Crystal; Space group; System; Functional; Remark; Result
Sm3Au3Bi4; #220; O on the Bi site (O_Bi); DFT-HSE06; 4f levels left out; "transition level above valence band (0/-1) 0.45 eV; transition level below conduction band (0/-1) 0.32 eV; transition level above valence band (-1/-2) 0.60 eV; transition level below conduction band (-1/-2) 0.17 eV; transition level above valence band (-2/-3) 0.68 eV; transition level below conduction band (-2/-3) 0.09 eV"
PtF4; #43; -; DFT-r2SCAN; -; non-polar reference's energy above the crystal 285 meV/atom